Computed values

Q: What does DD-PBE0 on HSE06 geometries give for the F(i)-H(i) complex in alpha-quartz SiO2 (space group P3_221) (charge -1, spin 1/2, about C1 symmetry, nucleus: F with 1 Si at 1.70 Å, part of the defect, 2.55 Å from the atom with the most spin) (remark: this charge is never the stable one)?
A: The Fermi contact hyperfine constant for ¹⁹F is 12.8 MHz, the anisotropic ¹⁹F hyperfine constant b (A∥ = a + 2b) is 20.0 MHz and the Voronoi spin population of the atom is 0.008 electrons.